Computed values

According to r²SCAN+rVV10, the reaction Mg(CH3COO)* + F* → Mg vacancy + MgF(CH3COO)(g) at a top Mg atom (originally bonded to 5 F) on (110) facet of MgF2 (1.58 nm² cell) (remark: not checked against measurements) has an energy required for desorption of the etch product of 6.19 eV.

At the r²SCAN+rVV10 level, the reaction Ag(THF)* + Cl* → Ag vacancy + AgCl(THF)(g) at a top Ag atom (originally bonded to 4 Cl) on (100) facet of AgCl (1.81 nm² cell) (remark: not checked against measurements; the whole slab distorted, so it may not be the real surface) shows an energy required for desorption of the etch product of 2.66 eV.

At the rev-vdW-DF2//r²SCAN+rVV10 level, the reaction Sc(OH)3* → Sc vacancy + Sc(OH)3(g) at a top Sc atom (originally bonded to 5 F) on ScF3(100) at its fivefold site (1.62 nm² cell) (remark: not checked against measurements; includes a rearrangement of the surface; the vacancy's form may be peculiar to r2SCAN+rVV10) shows an energy required for desorption of the etch product of 5.35 eV.

At the ωB97M-V//r²SCAN+rVV10 level, the reaction Hf(OCH3)3* + F* → Hf vacancy + HfF(OCH3)3(g) at a top Hf atom (originally bonded to 6 F; already out on the surface, 6.3 Å from its lattice site) on F-terminated m-HfO2(-111) (18.3 F nm⁻²) (in a rebuilt form of the surface, 1.31 nm² cell) (remark: not checked against measurements; includes a rearrangement of the surface; the surface has many rebuilt forms, and lower ones may exist; the surface is metastable, as it has a lower form) shows an energy required for desorption of the etch product of 3.47 eV.

According to HSE06-D3(BJ)//r²SCAN+rVV10, the reaction Pd(hfac)* + Cl* → Pd vacancy + PdCl(hfac)(g) at a top Pd atom (originally bonded to 4 Cl) on α-PdCl2(110) surface (1.55 nm² cell) (remark: not checked against measurements) has an energy required for desorption of the etch product of 3.74 eV.

At the rev-vdW-DF2//r²SCAN+rVV10 level, the reaction Sn(HCOO)2* + 2 F* → Sn vacancy + SnF2(HCOO)2(g) at a top Sn atom (originally bonded to 6 F) on (001) facet of SnF4 (1.65 nm² cell) (remark: not checked against measurements) shows an energy required for desorption of the etch product of 2.83 eV.

At the HSE06-D3(BJ)//r²SCAN+rVV10 level, the reaction ZrH3* + F* → Zr vacancy + ZrH3F(g) at a top Zr atom (originally bonded to 6 F) on β-ZrF4(-111) (1.80 nm² cell) (remark: not checked against measurements) shows an energy required for desorption of the etch product of 3.37 eV.

At the rev-vdW-DF2//r²SCAN+rVV10 level, the reaction Mn(OiPr)* + Cl* → Mn vacancy + MnCl(OiPr)(g) at a top Mn atom (originally bonded to 5 Cl) on (10-14) facet of MnCl2 (1.58 nm² cell) (remark: not checked against measurements) shows an energy required for desorption of the etch product of 2.50 eV.

According to r²SCAN+rVV10, the reaction Cu(OiPr)* → Cu vacancy + Cu(OiPr)(g) at a top Cu atom (originally bonded to 3 Cl) on (110) facet of CuCl (1.60 nm² cell) (remark: not checked against measurements; the whole slab distorted, so it may not be the real surface) has an energy required for desorption of the etch product of 3.58 eV.

According to r²SCAN+rVV10, the reaction Y(NMe2)2* + F* → Y vacancy + YF(NMe2)2(g) at a top Y atom (originally bonded to 3 O and 3 F) on fluorinated bixbyite Y2O3(111), with 3.1 F per nm² (1.94 nm² cell) (remark: not checked against measurements; a state may be metastable) has an energy required for desorption of the etch product of 7.45 eV.

At the rev-vdW-DF2//r²SCAN+rVV10 level, the reaction Hf(OH)4* → Hf vacancy + Hf(OH)4(g) at a top Hf atom (originally bonded to 4 O and 3 Cl) on chlorinated m-HfO2(-111) with 9.2 Cl/nm² (1.31 nm² cell) (remark: not checked against measurements; a state may be metastable; includes the strain of a crowded layer; may include a rearrangement of the surface) shows an energy required for desorption of the etch product of 3.68 eV.

At the RPBE//r²SCAN+rVV10 level, the reaction Hf(OH)* + 3 F* → Hf vacancy + HfF3(OH)(g) at a top Hf atom (originally bonded to 6 F) on HfF4(100) (1.52 nm² cell) (remark: not checked against measurements) shows an energy required for desorption of the etch product of 1.07 eV.

At the ωB97M-V//r²SCAN+rVV10 level, the reaction Cd(CO)2* + 2 F* → Cd vacancy + CdF2(CO)2(g) at a top Cd atom (originally bonded to 7 F) on (111) facet of CdF2 (1.50 nm² cell) (remark: not checked against measurements; a state may be metastable) shows an energy required for desorption of the etch product of 2.62 eV.

According to rev-vdW-DF2//r²SCAN+rVV10, the reaction Al(CH3CN)2* + 3 F* → AlF3(CH3CN)2(g) at the added Al atom (originally bonded to 5 F) on AlF3/α-AlF3(01-12) with one AlF3 unit added (1.92 nm² cell) (remark: not checked against measurements; a state may be metastable) has an energy required for desorption of the etch product of 3.50 eV.

According to ωB97M-V//r²SCAN+rVV10, the reaction Ni(en)* + 2 Cl* → NiCl2(en)(g) (en = ethylenediamine) at the added Ni atom (originally bonded to 4 Cl) on NiCl2(10-14) surface with one added formula unit of NiCl2 (1.44 nm² cell) (remark: not checked against measurements) has an energy required for desorption of the etch product of 2.09 eV.

At the rev-vdW-DF2//r²SCAN+rVV10 level, the reaction Zr(CF3COO)3* + F* → ZrF(CF3COO)3(g) at the added Zr atom (originally bonded to 6 F) on β-ZrF4(100) + 1 ZrF4 unit (1.54 nm² cell) (remark: not checked against measurements) shows an energy required for desorption of the etch product of 2.74 eV.

At the rev-vdW-DF2//r²SCAN+rVV10 level, the reaction CoCl2(CO)* + 2 H* (on O) → Co vacancy holding 2 H + CoCl2(CO)(g) at a top Co atom (originally bonded to 5 O) on bare CoO(100) (1.42 nm² cell) (remark: not checked against measurements; a state may be metastable; a structure isn't fully relaxed; another spin state is close in energy; its electronic state is in doubt) shows an energy required for desorption of the etch product of 3.11 eV.

At the RPBE//r²SCAN+rVV10 level, the reaction Ga(OH)* + 2 F* → Ga vacancy + GaF2(OH)(g) at a top Ga atom (originally bonded to 5 F) on GaF3(01-12) at its fivefold site (2.01 nm² cell) (remark: not checked against measurements) shows an energy required for desorption of the etch product of 2.63 eV.

According to RPBE//r²SCAN+rVV10, the reaction MgCl2(PEt3)2* + 2 H* (on O) → Mg vacancy holding 2 H + MgCl2(PEt3)2(g) at a top Mg atom (originally bonded to 5 O) on bare MgO(100) (1.41 nm² cell) (remark: not checked against measurements; a state may be metastable; crowded by its periodic images) has an energy required for desorption of the etch product of -0.16 eV.

At the HSE06-D3(BJ)//r²SCAN+rVV10 level, the reaction In(OH)3* → In vacancy + In(OH)3(g) at a top In atom (originally bonded to 6 F) on (01-12) facet of InF3 (1.17 nm² cell) (remark: not checked against measurements) shows an energy required for desorption of the etch product of 5.42 eV.

At the ωB97M-V//r²SCAN+rVV10 level, the reaction Al(SCH3)3* + 3 H* (on O) → Al vacancy holding 3 H + Al(SCH3)3(g) at a top Al atom (originally bonded to 3 O) on adsorbate-free α-Al2O3(0001) (1.37 nm² cell) (remark: not checked against measurements) shows an energy required for desorption of the etch product of 6.61 eV.

At the RPBE//r²SCAN+rVV10 level, the reaction Sn(SCH3)2* + 2 F* → Sn vacancy + SnF2(SCH3)2(g) at a top Sn atom (originally bonded to 5 O and 1 F) on rutile SnO2(110) fluorinated to a coverage of 9.3 F atoms/nm² (1.29 nm² cell) (remark: not checked against measurements; a state may be metastable; sensitive to the slab's thickness) shows an energy required for desorption of the etch product of 0.89 eV.

According to HSE06-D3(BJ)//r²SCAN+rVV10, the reaction La(SCH3)3* → La vacancy + La(SCH3)3(g) at a top La atom (originally bonded to 8 Cl) on (10-10) facet of LaCl3 (1.96 nm² cell) (remark: not checked against measurements) has an energy required for desorption of the etch product of 6.65 eV.

According to ωB97M-V//r²SCAN+rVV10, the reaction La(OiPr)3* → La vacancy + La(OiPr)3(g) at a top La atom (originally bonded to 9 F) on LaF3(0001) (1.33 nm² cell) (remark: not checked against measurements) has an energy required for desorption of the etch product of 7.41 eV.

At the HSE06-D3(BJ)//r²SCAN+rVV10 level, the reaction CuCl2(TMEDA)* + 2 H* (on O) → Cu vacancy holding 2 H + CuCl2(TMEDA)(g) (TMEDA = tetramethylethylenediamine) at a top Cu atom (originally bonded to 3 O) on clean (111) surface of CuO (1.39 nm² cell) (remark: not checked against measurements; a state may be metastable; another spin state is close in energy; r2SCAN+rVV10 distorts this crystal's cell) shows an energy required for desorption of the etch product of 2.27 eV.

At the RPBE//r²SCAN+rVV10 level, the reaction Cr(NMe2)2* + F* → Cr vacancy + CrF(NMe2)2(g) at a top Cr atom (originally bonded to 5 F) on CrF3(01-12) at its fivefold site (1.27 nm² cell) (remark: not checked against measurements; a state may be metastable; another spin state is close in energy; includes a rearrangement of the surface) shows an energy required for desorption of the etch product of 2.48 eV.

At the rev-vdW-DF2//r²SCAN+rVV10 level, the reaction Ga(dmae)3* → Ga vacancy + Ga(dmae)3(g) (dmae = 2-dimethylaminoethoxide) at a top Ga atom (originally bonded to 3 F and 2 O) on fluorinated β-Ga2O3(010), with 11.6 F per nm² (1.37 nm² cell) (remark: not checked against measurements; a state may be metastable; crowded by its periodic images; the surface is metastable, as it has a lower form) shows an energy required for desorption of the etch product of 5.56 eV.

According to r²SCAN+rVV10, the reaction Ba(py)2* + 2 F* → Ba vacancy + BaF2(py)2(g) (py = pyridine) at a top Ba atom (originally bonded to 7 F) on (111) facet of BaF2 (1.48 nm² cell) (remark: not checked against measurements; a state may be metastable) has an energy required for desorption of the etch product of 5.62 eV.

According to r²SCAN+rVV10, the reaction TiI* + 3 F* → Ti vacancy + TiF3I(g) at a top Ti atom (originally bonded to 4 O and 2 F) on fluorinated anatase TiO2(101) at an F density of 10.3 per nm² (1.16 nm² cell) (remark: not checked against measurements) has an energy required for desorption of the etch product of 3.71 eV.

According to RPBE//r²SCAN+rVV10, the reaction Hf(HCOO)* + 3 F* → Hf vacancy + HfF3(HCOO)(g) at a top Hf atom (originally bonded to 6 F) on amorphous HfOF2 (1.39 nm² cell) (remark: not checked against measurements; one site of one small amorphous model) has an energy required for desorption of the etch product of 0.84 eV.

At the ωB97M-V//r²SCAN+rVV10 level, the reaction Pb(C2H5)* + F* → Pb vacancy + PbF(C2H5)(g) at a top Pb atom (originally bonded to 7 F) on β-PbF2 (111) facet (1.35 nm² cell) (remark: not checked against measurements; may include a rearrangement of the surface; the vacancy's form may be peculiar to r2SCAN+rVV10) shows an energy required for desorption of the etch product of 2.20 eV.

At the r²SCAN+rVV10 level, the reaction CaH* + F* → Ca vacancy + CaHF(g) at a top Ca atom (originally bonded to 7 F) on CaF2(111) (1.52 nm² cell) (remark: not checked against measurements) shows an energy required for desorption of the etch product of 6.30 eV.